the reaction AlH(Cp)* → Al(Cp)* + H* on Al-terminated Al3Ta(110)
functional: r2SCAN+rVV10//rev-vdW-DF2
remark: this method puts whole depositions too far uphill
reaction energy with each species adsorbed separately: 0.68 eV

hydroxylated MgO(111), with 13.1 bridging OH per nm², after adsorbing 8.7 HF per nm², 0.92 nm² cell
functional: r2SCAN+rVV10
remark: a rebuilt layer, which a real surface needn't reach
change in vacuum level on surface modification, aligned to the potential in the slab interior: 3.33 eV

Al₃Sc (space group No. 221), freestanding 1.89-nm-thick (111)-oriented thin film, 8 atomic layers thick, top surface covered by an ordered nitrogen overlayer at 3.5 atoms nm⁻²
functional: DFT-r2SCAN
z(N) − z(highest film atom): 0.62 Å
smallest N adatom–Al nearest-neighbour separation: 1.82 Å
smallest N adatom–Sc nearest-neighbour separation: 1.98 Å

wz-ZnO with La and compensating vacancies on 12.5% and 6.25% of the cation lattice sites, respectively, zero pressure, one Zn₃₉La₆O₄₈ SQS
functional: r2SCAN+rVV10
remark: not checked against measurements
lattice constant a: 3.286 Å
c-axis lattice constant: 5.262 Å

cubic AlAs, Sn dopant on an Al site (Sn_Al), charge state +1
functional: DFT-r2SCAN
isotropic on-site force constant of Sn: 11.3 eV/Å²

monoclinic HfO₂, Zr–vacancy defect pair (Zr_Hf–V_O), O site with 3 Hf ligands, mean bond length 2.08 Å, net spin moment 1 μB when the charge is +1 and 0 μB when it is 0, metastable geometry at charge 0
functional: DD-r2SCAN
ε(+/0) − Ev: 4.61 eV
Ec − ε(+/0): 1.97 eV

the gas-phase ligand exchange RhCl3 + Al(CH3)3 → Rh(CH3)Cl2 + Al(CH3)2Cl
functional: collision theory for hard spheres 5 Å across
remark: not checked against measurements; no saddle was found, and the real rate may be far lower; needs a change of spin, so may be far slower; the pair may be trapped as a complex
log10 of the upper-bound rate coefficient in cm³/(molecule·s) at the high-pressure limit (HPL) for the singlet route at 100 °C: -9.5
log10 of the upper-bound rate coefficient in cm³/(molecule·s) at the high-pressure limit (HPL) for the singlet route at 200 °C: -9.5
log10 of the upper-bound rate coefficient in cm³/(molecule·s) at the high-pressure limit (HPL) for the singlet route at 300 °C: -9.4
log10 of the upper-bound rate coefficient in cm³/(molecule·s) at the high-pressure limit (HPL) for the singlet route at 400 °C: -9.4

N on O's site in amorphous In-Ga oxide (In:Ga = 2:1), at an O site originally bonded to Ga at 1.86 Å, Ga at 1.94 Å, In at 2.26 Å
functional: DD-PBE0
remark: a learned potential made the glass; not checked against measurements, and a related check on crystals missed; one site in one model
energy of reaction of ½N₂ with the oxygen vacancy of charge 0 to give a filled site of charge -1 (Fermi level at the bottom of the conduction band, negative if energetically favourable): -0.77 eV
energy of reaction of ½N₂ with the oxygen vacancy of charge +2 to give a filled site of charge -1 (Fermi level at the bottom of the conduction band, negative if energetically favourable): 0.21 eV

diffusion of the interstitial O along the (211) twin boundary in θ-CuAl2
functional: DFT-r2SCAN
remark: not checked against measurements
segregation energy relative to the same defect in bulk CuAl₂ (negative = favourable): -0.39 eV

elementary step Al(N(CH₃)₂)2* + TiBr₄* → Al(N(CH₃)₂)2Br* + TiBr₃* on γ-TiAl(110) with Al termination
functional: harmonic transition-state theory on rev-vdW-DF2
remark: this method missed its lab check on barriers; the program warned about an electronic state; close to its periodic image, so may depend on the cell's size
log10 of the reverse rate coefficient in s⁻¹ per surface site at 300 °C, for unit coverages of the reacting species: 10.6

gas-phase reaction Zr(CH2tBu)(NMe2)3 → Zr(NMe2)3 + CH2tBu
functional: PBE0-D3(BJ)
remark: not checked against measurements
BDE_298: 282.4 kJ mol⁻¹
entropy of reaction, ΔS_rxn (T = 298 K, P = 1 bar): 199 J/(mol K)

wurtzite AlN, Sb dopant on an Al site (Sb_Al), q = +2, w/o free-carrier scattering, directional avg.
functional: HSE06 (partly with r2SCAN force constants) + T-matrix and Boltzmann transport
remark: the same calculation in r2SCAN missed its lab check on dopants that give free carriers; the defect's scattering is probably a little low
threshold defect concentration (10% decrease in lattice thermal conductivity κ_lat, 300 K): 2.7e+18 per cm³
threshold defect concentration (50% decrease in lattice thermal conductivity κ_lat, 300 K): 4.9e+19 per cm³

clean W(110) surface, MoF6 adsorbed on a full inhibitor layer of butanethiol (bound by BuSH → C4H9* + S* + ½ H2; 2.7 per nm²), less one molecule per cell,, in-plane cell area 1.48 nm²
functional: rev-vdW-DF2//r2SCAN+rVV10
remark: not checked against measurements
non-dissociative adsorption energy (negative if bound): -2.70 eV

(0001)-cut slab of B4 (wurtzite, P63mc) ZnO with 4 cationic layers and vacuum on both sides, 2×2 in-plane supercell, A = 36 Å², 2 OH⁻ added to the positive termination and an equal number of H⁺ to the negative one
functional: one-shot HSE06 on r2SCAN+rVV10 orbitals and geometries
remark: not checked against measurements
specific surface energy (mean of both faces, relative to the crystal and free H2O at 0 K): 0.45 J/m2
ΔE vs. bulk WZ (P63mc) + free H₂O at 0 K: 125.8 meV per cation

InGaZnO₄ (R3m) containing 1.4×10²¹ cm⁻³ of Si_Zn defects (11.1% of Zn sites), Ga and Zn on separate crystal planes, periodically arranged neutral dopants, cell fixed to the undoped r2SCAN one, spin-orbit interaction omitted
functional: DFT-r2SCAN
remark: the same calculation in HSE06 missed its lab check
computed electron-induced band gap change in the pristine host (jellium model, equal carrier density): -0.001 eV
optical bandgap increase of the undoped host with as many excess electrons in a homogeneous neutralizing background: 1.893 eV
optical effective mass m*_opt of the dopant-free host with as many extra electrons and a uniform neutralizing background: 0.633 m0
intraband plasma frequency of the pure host at equal electron doping with a homogeneous neutralizing background: 2.44 eV

HCOO on CH₂CHCH₂-precovered Rh(111) (3.0 CH₂CHCH₂/nm²), slab cell with a surface area of 1.01 nm²
functional: r2SCAN+rVV10//rev-vdW-DF2
remark: the same calculation in rev-vdW-DF2 missed its lab check on clean surfaces; the slab's lower magnetic state isn't used
formation energy referenced to gas-phase H₂O, CH₄ and H₂: 1.08 eV
adsorption energy penalty vs. the clean surface (positive = weaker binding): -0.09 eV

elementary step MoO(OH)Cl₂* → Mo(OH)Cl₂* + O* on β-Mo₂N(001) (Mo/N termination)
functional: rev-vdW-DF2
remark: this method missed its lab check; the program warned about an electronic state
Ea from the adsorbed reactant: 1.68 eV

formation of HCl and SiF₂(SiH₃)(OSiH₃) from SiF₂(SiH₃)₂ and HOCl in aqueous solution, 1 mol dm⁻³ in pure water, undissociated forms, no explicit solvent
functional: ωB97M-V/SMD//B3LYP-D4
remark: checked against only a few measurements
reaction free energy at 25 °C: -464.9 kJ mol⁻¹
electronic energy of reaction: -470.5 kJ mol⁻¹

amorphous-phase Ga₂O₃, nearest metal to an H on metal at an O vacancy holding one H (charge -1; with two electrons trapped on metals)
functional: LAK ΔSCF on r2SCAN geometries
remark: not checked against measurements; a learned potential made the glass; some sites include a lasting rearrangement of the glass; most sites are probably less stable than at charge +1
Ga 2p binding energy shift scatter (1σ, 10 sites where the selected atom is Ga): 0.28 eV

pair of neutral Na and Mo atoms in vacuum, lowest-energy state found, with respect to the isolated atoms
functional: scalar-relativistic r2SCAN
remark: not checked against measurements
pair interaction energy at an interatomic distance of 0.5 Å: 935.5 eV
pair interaction energy at an interatomic distance of 0.6 Å: 515.2 eV
pair interaction energy at an interatomic distance of 0.7 Å: 300.4 eV
pair interaction energy at an interatomic distance of 0.8 Å: 188.4 eV
pair interaction energy at an interatomic distance of 0.9 Å: 125.2 eV
pair interaction energy at an interatomic distance of 1 Å: 85.15 eV

atomic H on CO-precovered Mo(110) (7.1 CO/nm²), slab cell with a surface area of 1.12 nm²
functional: optB88-vdW//rev-vdW-DF2
remark: the same calculation in rev-vdW-DF2 missed its lab check on clean surfaces
E_form (ref. H₂(g)): -0.54 eV
adsorption energy penalty vs. the clean surface (positive = weaker binding): 0.13 eV

gas-phase dissociative electron attachment e⁻ + SiPh(OMe) → Si(OMe)⁻ + Ph
functional: r2SCAN-D4//ωB97X-D3(BJ)
remark: not checked against measurements
thermodynamic threshold (T = 0 K): 2.79 eV

gas-phase dissociation Ta(NtBu)Br2 → Ta(NtBu)Br + Br
functional: r2SCAN-D4//ωB97X-D3(BJ)
remark: not checked against measurements; a ground state's spin is unsure
ΔE_diss(0 K): 4.79 eV

the reaction Ti(NH2)Cl3* → Ti(HCl)(NH)Cl2* on N/Ti-terminated TiN(100)
functional: harmonic transition-state theory on RPBE//rev-vdW-DF2
log10 of the forward rate constant in s⁻¹ at 200 °C: -9.3
log10 of the forward rate constant in s⁻¹ at 300 °C: -5.1
log10 of the forward rate constant in s⁻¹ at 400 °C: -2.1
log10(k_−1/s⁻¹), reverse step, T = 300 °C: 13.1